A missing In atom in InGaZnO4 [No. 10] (Ga and Zn ordered in rows, charge -2, spin 1/2, on the In site with 6 O at a mean 2.19 Å, about Cs symmetry, nucleus: In with 6 O at 2.11 to 2.29 Å, 3.97 Å from the atom with the most spin, mean of 2 alike) was studied in r2SCAN on HSE06 geometries (remark: the isotropic part lacks core polarization), where its isotropic ¹¹⁵In hyperfine coupling a equals -9.62 MHz and its axial ¹¹⁵In hyperfine coupling b (A∥ = a + 2b) equals 0.22 MHz.

the formation of [VOCl(H2O)4]⁺ from [VO(H2O)5]²⁺ and Cl⁻ in water with loss of H2O was studied in r2SCAN-D4/SMD//B3LYP-D4 with no outer waters (remark: the same calculation in ωB97M-V/SMD missed its lab check; the method's mean absolute error on like measurements is 8.8 log units), where its log10 of the binding constant at 25 °C equals 10.9.

wurtzite AlN carrying Zn on the cation sublattice at 4.17% site occupancy and O on the anion sublattice at 4.17% site occupancy (no applied stress, one SQS realization with cell contents Al46Zn2N46O2, uniformly poled (one domain)) was studied in DFT-LDA (remark: the same calculation in r2SCAN+rVV10 missed its lab check), where its piezoelectric constant d33 equals 5.9 pm/V, its piezoelectric constant d31 equals -2.5 pm/V, its piezoelectric constant d15 equals -3.3 pm/V and its piezoelectric constant d33,f of a clamped film (along c) equals 4.43 pm/V.

Nb7Ru6B8 [No. 175] (r2SCAN-optimized geometry) was studied in PBEsol + Boltzmann transport with a constant relaxation time (remark: the same calculation in r2SCAN missed its lab check on Hall coefficients for a constant mean free path; a component's sign depends on the scattering that is assumed; so anisotropic that a polycrystal's value can lie far from the mean), where its ordinary weak-field Hall coefficient at 295 K (negative if electron-like) (field along a) equals -2.10 ×10⁻¹⁰ m³/C, its ordinary weak-field Hall coefficient at 295 K (negative if electron-like) (field along c) equals -44.0 ×10⁻¹⁰ m³/C and its ordinary weak-field Hall coefficient at 295 K (negative if electron-like) (averaged over directions) equals -16.1 ×10⁻¹⁰ m³/C.

polar Pca2₁ ZrO2 containing Ba on 6.25% of cation sites together with compensating O-site vacancies on 3.12% of O sites ((111)-oriented film, ε = -2% (biaxial), one Zr30Ba2O62 special quasirandom structure, monodomain, x1 along the long cell axis, x3 along P referenced to fluorite) was studied in r²SCAN (remark: not checked against measurements), where its piezoelectric constant d33,f of a clamped film (along its normal) equals -12.11 pm/V.

Within r2SCAN+rVV10, the reaction H2O(g) → OH* + H* (dissociative adsorption) at the two atoms of one dimer (bare Ge and bare Ge) on bare silicon (001) wafer surface, 2×1 reconstructed (2.36 nm² surface cell) is found to have a zero-point correction to the transition-state energy (relative to the separated reactants) of -0.06 eV and a zero-point correction to the reaction energy (from the separated reactants to the product) of 0.00 eV.

Within rev-vdW-DF2//r2SCAN+rVV10, the reaction Mo(CO)6 → Mo(CO)5* + CO on amorphous TiO2 film surface with an areal OH density of 4.1/nm² (1.46 nm² supercell) (remark: not checked against measurements; one patch of a glass that a learned potential made) is found to have a reaction energy (from the separated reactants to the adsorbed products) of 0.23 eV, a reaction energy (from the separated reactants to the separated products) of 0.42 eV and a desorption energy of the gaseous product of 0.19 eV.

Within HSE06-D3(BJ)//r2SCAN+rVV10, the reaction Ta(NtBu)(NMe2)3 → TaC10H27N4* (in which the surface's N-Si bond parts; Ta(NtBu)(NMe2)3 = (tert-butylimido)tris(dimethylamido)tantalum) on amorphous Si3N4 with 4.3 NH2 and 4.3 NH per nm² (1.16 nm² cell) (remark: r2SCAN+rVV10 missed its lab check on barriers; crowded by its periodic images; its edge-sharing tetrahedra may be unusually reactive; one patch of a glass that a learned potential made; the slab has a lower form) is found to have an activation barrier (from the adsorbed state) of 1.23 eV.

polar Pca2₁ Hf0.5Zr0.5O2 containing Sc on 6.25% of cation sites together with compensating O-site vacancies on 1.56% of O sites (on a (001) polar-phase template at 0% epitaxial strain, in its own energetically favored orientation, one Hf15Zr15Sc2O63 quasirandom configuration) was studied in r2SCAN+rVV10 (remark: not checked against measurements), where its shortest edge of the pseudocubic cell equals 5.040 Å, its middle edge of the pseudocubic cell equals 5.074 Å and its longest edge of the pseudocubic cell equals 5.241 Å.

Within r2SCAN + Boltzmann transport, Ni adatom on Si-terminated NiSi2(111) (fluorite structure), one per surface cell (cleaved so that the top layer lies 0.78 Å above the next layer, (Ni), surface cell of 151 Å²) (remark: this method missed its lab check on pure metals) is found to have a diffuseness 1 - p of electron scattering (share of drift momentum lost, 0 if specular) of 0.538, an added resistivity times thickness per surface of a thick film of 16.30 μΩ cm nm, a diffuse-scattering cross-section per defect of 6.4 Å² and a rise in resistivity times thickness over the clean surface's, scaled to one defect per nm² of 1.94 μΩ cm nm.

Within ωB97M-V//ωB97X-D3(BJ), the gas-phase dissociative ionization e⁻ + BMeEt → BMe + C2H5⁺ + 2 e⁻ (remark: not checked against measurements) is found to have a thermochemical threshold energy at 0 K of 10.95 eV.

Within ωB97M-V//ωB97X-D3(BJ), the gas-phase ion-pair formation e⁻ + Hf(NMe2)(OEt) → Hf(NMe2)⁺ + OEt⁻ + e⁻ (remark: not checked against measurements) is found to have a thermochemical threshold energy at 0 K of 9.43 eV.

Within LC-ωPBE-D3(BJ)/SMD//B3LYP-D4, Si–N bond cleavage by H2O, aided by H2PO4⁻(aq), in the Si(OH)3-NHSiH3 cluster model of silicon nitride (3 added explicit waters, c(etchant) = 1 mol/L, along the associative path) (remark: this method missed its lab check) is found to have a Gibbs energy of the reactant complex relative to the separated reactants (25 °C) of 8.2 kJ/mol, a Gibbs energy of the first transition state relative to the separated reactants (Si-O forms, 25 °C) of 53.7 kJ/mol, a Gibbs energy of the first intermediate relative to the separated reactants (adduct, 25 °C) of 36.4 kJ/mol, a Gibbs energy of the second intermediate relative to the separated reactants (adduct, 25 °C) of 18.4 kJ/mol, a Gibbs energy of the third transition state relative to the separated reactants (Si-N breaks, 25 °C) of 35.7 kJ/mol and a Gibbs energy of the product complex relative to the separated reactants (25 °C) of -27.8 kJ/mol.

F atom elimination from MoF(NH2) upon gas-phase electron capture to leave the Mo(NH2)⁻ anion was studied in r2SCAN-D4//ωB97X-D3(BJ) (remark: not checked against measurements), where its thermochemical threshold energy at 0 K equals 5.20 eV.

the reaction Mo(acac)* + O* → Mo* + CH3C(O)2CHC(CH3)O* on Mo(110) (acac: acetylacetonate) was studied in harmonic transition-state theory on RPBE//rev-vdW-DF2 (remark: only an estimate, as no saddle converged), where its log10 of the forward rate constant in s⁻¹ (200 °C, per site at unit coverages) equals -3.4, its log10 of the forward rate constant in s⁻¹ (300 °C, per site at unit coverages) equals -0.7, its log10 of the forward rate constant in s⁻¹ (400 °C, per site at unit coverages) equals 1.2 and its log10 of the backward rate constant in s⁻¹ (300 °C, per site at unit coverages) equals 12.1.

Within r2SCAN+rVV10, the etch step *Hf + *OH + HF(g) + NH3(g) → *Hf-F + H2O(g) + NH3(g) (HF turning OH into H2O, with NH3 as the proton's relay) on hydroxylated monoclinic HfO2(-111), with 2.3 terminal OH, 2.3 bridging OH and 2.3 H2O per nm² (1.31 nm² cell) is found to have a zero-point correction to the co-adsorption energy of both molecules before reaction of 0.19 eV and a zero-point correction to the reaction energy (from the separated reactants to the separated products) of -0.02 eV.